Relaxed structures from a DFT study of these cases:
- cleavage on the (101) plane of IrO2 (P42/mnm); rutile-type structure
- the (101) surface of IrO2 (P42/mnm); rutile-type structure, cut between atomic planes 0.99 Å apart, with O outermost on both sides

They can include metastable forms, forms that only their symmetry keeps from distorting, and reference structures, such as a clean host or a free molecule. Many lattices were held, and may come from another functional. Learned potentials proposed many of the starting structures, and made any amorphous part.

A slab (12 Ir and 24 O atoms), relaxed in r2SCAN with the first 10 atoms held:
36
Lattice="4.488 0 0 0 5.4895 0 0 0 29.6" pbc="T T F"
O 3.103 1.161 13.014
O 3.629 3.906 13.014
O 1.385 2.566 14.003
O 0.859 5.31 14.003
Ir 2.244 0.953 14.801
Ir 0 3.698 14.801
O 3.629 2.085 15.598
O 3.103 4.83 15.598
O 1.385 0.745 16.587
O 0.859 3.49 16.587
O 4.102 2.441 5.903
Ir 4.187 3.151 7.434
O 3.167 4.596 7.857
O 1.35 0.663 8.837
O 1.005 3.32 8.79
Ir 0.076 1.802 9.626
Ir 2.264 4.614 9.6
O 3.607 0.265 10.443
O 3.157 2.994 10.411
O 1.388 4.403 11.402
O 0.867 1.615 11.461
Ir 4.485 0.021 12.227
Ir 2.256 2.779 12.199
Ir 0.012 1.872 17.402
Ir 2.241 4.63 17.374
O 3.111 3.036 18.14
O 3.632 0.248 18.199
O 0.913 1.657 19.19
O 1.363 4.386 19.158
Ir 0.02 0.037 20.001
Ir 2.32 2.849 19.975
O 3.249 1.331 20.811
O 3.594 3.988 20.764
O 0.923 0.056 21.744
Ir 1.943 1.5 22.167
O 1.858 2.21 23.698

A slab (12 Ir and 24 O atoms), relaxed in r2SCAN with the first 10 atoms held:
36
Lattice="4.488 0 0 0 5.4895 0 0 0 29.6" pbc="T T F"
O 3.103 1.161 13.014
O 3.629 3.906 13.014
O 1.385 2.566 14.003
O 0.859 5.31 14.003
Ir 2.244 0.953 14.801
Ir 0 3.698 14.801
O 3.629 2.085 15.598
O 3.103 4.83 15.598
O 1.385 0.745 16.587
O 0.859 3.49 16.587
O 3.213 2.148 6.29
Ir 2.932 1.24 7.674
O 3.116 4.849 7.924
O 0.881 3.382 8.816
O 1.39 0.715 8.855
Ir 4.437 1.84 9.569
Ir 2.174 4.541 9.605
O 3.59 0.23 10.434
O 3.076 2.974 10.413
O 0.862 1.645 11.435
O 1.351 4.351 11.422
Ir 4.484 0.029 12.211
Ir 2.235 2.765 12.22
Ir 4.479 1.886 17.381
Ir 2.24 4.622 17.39
O 3.595 0.3 18.179
O 3.106 3.006 18.166
O 0.832 1.677 19.188
O 1.346 4.421 19.167
Ir 4.418 0.11 19.996
Ir 2.194 2.811 20.032
O 3.634 3.936 20.746
O 3.125 1.269 20.785
O 0.872 5.291 21.677
Ir 0.688 3.411 21.927
O 0.969 2.503 23.311

A slab (12 Ir and 24 O atoms), relaxed in r2SCAN with the first 8 atoms held:
36
Lattice="4.488 0 0 0 5.4895 0 0 0 27" pbc="T T F"
Ir 0 0.029 12.216
Ir 2.244 2.774 12.216
O 3.103 1.161 13.014
O 3.629 3.906 13.014
O 1.385 2.566 14.003
O 0.859 5.311 14.003
Ir 2.244 0.953 14.801
Ir 0 3.698 14.801
O 1.358 2.507 6.311
O 0.893 5.251 6.311
Ir 2.142 0.982 7.073
Ir 0.107 3.726 7.074
O 3.608 2.092 7.827
O 3.129 4.837 7.828
O 1.398 0.713 8.869
O 0.85 3.457 8.87
Ir 4.467 1.846 9.622
Ir 2.267 4.591 9.622
O 3.632 0.233 10.432
O 3.102 2.978 10.432
O 0.853 1.643 11.421
O 1.391 4.388 11.421
O 3.635 2.084 15.596
O 3.096 4.829 15.596
O 1.386 0.75 16.585
O 0.856 3.494 16.585
Ir 0.02 1.881 17.395
Ir 2.22 4.625 17.395
O 3.637 0.27 18.147
O 3.089 3.014 18.147
O 0.879 1.635 19.19
O 1.359 4.38 19.189
Ir 4.38 0.001 19.943
Ir 2.346 2.745 19.944
O 3.13 1.22 20.705
O 3.595 3.966 20.706
